| Crystal | Space group | System | Theory | Remark | Result |
|---|---|---|---|---|---|
| otherwise H-saturated Si(110) surface | - | band of the bend of SiH bonded to two Cl and Si (the higher in wavenumber of 2 such; one mode per cell) at the reacting site after the step SiH2Cl2(g) → SiHCl2* + H* (at two bonded surface atoms (bare Si and bare Si)), 1.3 nm² cell | DFT-PBEsol | the product may have lower forms | harmonic wavenumber 734 cm-1 |
| molybdenum | Im3̄m | in biaxial tension in (100), equal strains in the plane, free along its normal | DFT-r2SCAN | not checked against measurements | ideal biaxial strength (first peak of the true stress) 30.6 GPa; engineering biaxial strain at the peak stress 8.5 %; ratio of the ideal strength to the biaxial modulus 0.057 |
| dititanium nitride | P4₂/mnm | Ni incorporated on the Ti sublattice, rich limits set by the pure elements or spontaneous vacancies, ignoring other compounds | DFT-r2SCAN | not checked against measurements | solution energy (Ti-rich, Ni from bulk Ni) 2.66 eV; solution energy (N-rich, Ni from bulk Ni) 0.46 eV |
| polar orthorhombic (Pca21) ZrO₂ with Ta on 6.25% of the cation sites and N on 3.12% of the anion sites | - | stress-free, one quasi-random Zr30Ta2O62N2 cell | DFT-r2SCAN | not checked against measurements | lattice constant a 5.282 Å; lattice constant b 5.061 Å; lattice constant c 5.093 Å |
| one oxygen atom incorporated on the nickel sublattice of NiSi at 0.5 Å below the Ni/Si-terminated (111) face | - | axes b < a < c, O relaxes off the site | rev-vdW-DF2 | - | height of O above the clean surface's top atoms 0.13 Å; displacement of O from the lattice site 1.34 Å; distance from O to the nearest Si 1.81 Å; Bader charge of O -1.65 e; largest displacement of a host atom 0.73 Å |
| Ge-doped layered hexagonal AlN with charge-compensating cation vacancies (Ge on 18.8%, vacancies on 6.25% of cation sites), layers held flat | - | stress-free, one quasi-random Al36Ge9N48 cell | HSE06 on r2SCAN+rVV10 geometries | not checked against measurements | highest filled level relative to the wurtzite phase's (aligned at the anions) 0.11 eV; lowest empty level relative to the wurtzite phase's (aligned at the anions) -0.15 eV |
| gas-phase dissociative ionization e⁻ + Nb(OMe)3 → Nb(OMe)2 + OCH3⁺ (rearranged) + 2 e⁻ | - | - | B2GP-PLYP-D3(BJ)//ωB97X-D3(BJ) | not checked against measurements | thermochemical threshold energy at 0 K 11.38 eV |
| the gas-phase addition MoO2F2 + SiH4 → Mo(SiH3O)(OH)F2 | - | - | r2SCAN-D4//ωB97X-D3(BJ) | not checked against measurements | reaction enthalpy at 298 K 12.0 kJ/mol |
| silicon–carbon bond cleavage by HF under aqueous conditions for SiC or SiCO modeled as the cluster Si(OH)₃-CH₂SiH₃ | - | 3 further explicit waters, etchant at 1 mol/L, dissociative path | B3LYP-D4/C-PCM | this method missed its lab check | Gibbs energy rise at 25 °C (between the two points that set ωB97M-V's barrier) 154.7 kJ/mol |
| amorphous oxide with a metal composition of In:Ga:Zn = 2:3:1 | - | Ga atom (with a share of the trapped electrons; neighbours O at 1.86, 1.91 and 1.92 Å; nearest metal Ga at 2.40 Å; 3.16 Å from the defect) at interstitial H (charge -1; as a hydroxyl; nearest metals Zn at 2.5 Å, Ga at 2.5 Å, Ga at 2.6 Å, Ga at 2.8 Å and Ga at 3.2 Å) | HSE06 on r2SCAN geometries | such values missed their lab check; a learned potential made the glass; metals trap two of the electrons, and in HSE06 such forms are almost never as stable as charge +1 | quadrupole coupling C_Q of ⁷¹Ga -27.6 MHz; field-gradient asymmetry η 0.17 |
| cubic indium oxide | - | N interstitial, charge +1, spin 1, about C1 symmetry, nucleus: In with 6 O at 2.07 to 2.25 Å, 2.94 Å from the atom with the most spin | DFT-HSE06 | the isotropic part lacks core polarization | isotropic ¹¹⁵In hyperfine coupling a 24.4 MHz; axial ¹¹⁵In hyperfine coupling b (A∥ = a + 2b) 5.64 MHz |
| HCl on Si-H- and NH-terminated β-Si₃N₄(0001) (6.0 and 6.0 per nm², respectively) | - | coverage 0.67 per nm², intact | CCSD(T)-corrected RPA+rSE//r2SCAN+rVV10 | not checked against measurements | adsorption energy (negative if bound) -0.26 eV |